{"compound": "H2 on Al/Co-terminated CoAl(110)", "method": "rev-vdW-DF2", "remark": "some starts fell apart, so it may be short-lived", "intra-adsorbate H–H bond length [Å]": 0.75}
{"compound": "H2 adsorbed on the Mo(110) surface precovered with 12.5 × 10^14 CO/cm²", "system": "lateral cell area: 1.12 nm²", "method": "rev-vdW-DF2", "intra-adsorbate H–H bond length [Å]": 0.75}
{"compound": "H2 adsorbed on the Ir(111) surface with 1.9 preadsorbed acetylacetonate ligands per nm²", "system": "1.61 nm² cell, acac: acetylacetonate", "method": "rev-vdW-DF2", "remark": "an adsorbed state may be short-lived", "intra-adsorbate H–H bond length [Å]": 0.76}
{"compound": "H2 on Ni/Si-terminated NiSi(111)", "method": "rev-vdW-DF2", "intra-adsorbate H–H bond length [Å]": 0.75}